Compound; Symmetry; Case; Theory; ESS − EV (filled surface states) [eV]; Mean of the two principal surface stresses (tension positive) [N/m]
LiNO3·3H2O; Cmcm; (110) surface, ending in H over OH; r2SCAN+rVV10; 0.14; 0.0